Calculated properties

## vacuum-separated HfO<sub>2</sub> (111) slab containing 5 cation layers and constructed from the monoclinic structure (space group P21/c), uncapped, biaxial strain: +3%
r²SCAN+rVV10 results
remark: not checked against measurements
mean cation Bader charge in cation layer 1 (counted from the surface, mean of both faces): 2.62 e
mean cation Bader charge in cation layer 2 (counted from the surface, mean of both faces): 2.66 e
mean cation Bader charge in cation layer 3 (counted from the surface, mean of both faces): 2.66 e

## free-standing ZrO<sub>2</sub> slab (parent phase: polar orthorhombic Pca21, orientation: (110), cation layers: 4), polar axis: c, adsorbates: none
r²SCAN+rVV10 results
remark: not checked against measurements
mean cation Bader charge in cation layer 1 (counted from the surface, mean of both faces): 2.59 e
mean cation Bader charge in cation layer 2 (counted from the surface, mean of both faces): 2.66 e